First-principles data

[r2SCAN+rVV10] Cu4Te2SeCl in I-42m, No. 121: volume = 21.8 Å3/atom
[revTPSS] HfTi7N8 in Fm-3m: volume = 9.8 Å3/atom
[r2SCANh] La2Te2S in Cmc21, No. 36: volume = 33.7 Å3/atom
[r2SCAN] Ba6Ti4Nb4O19 in Amm2: volume = 13.7 Å3/atom